compound & space group & system & method & remark & result \\
\hline
TaN & P-6m2 & dissolved Cd, rich limits set by the pure elements or spontaneous vacancies, ignoring other compounds & optB86b-vdW on r2SCAN geometries & the same calculation in r2SCAN missed its lab check; a structure wasn't relaxed in its final electronic state; may not be converged with the cell's size; this route is in doubt & Ta-rich equilibrium activation enthalpy of diffusion via V_N, with its most stable site as the zero of energy 10.48 eV; N-rich equilibrium activation enthalpy of diffusion via V_N, with its most stable site as the zero of energy 18.48 eV \\
NbN & P$\bar{6}$m2 & manganese impurity atoms dissolved, rich limits set by the pure elements or spontaneous vacancies, ignoring other compounds & PBEsol on r2SCAN geometries & the same calculation in r2SCAN missed its lab check; this route is in doubt & Nb-rich equilibrium activation enthalpy of diffusion via V_N, with its most stable site as the zero of energy 6.73 eV; N-rich equilibrium activation enthalpy of diffusion via V_N, with its most stable site as the zero of energy 14.72 eV \\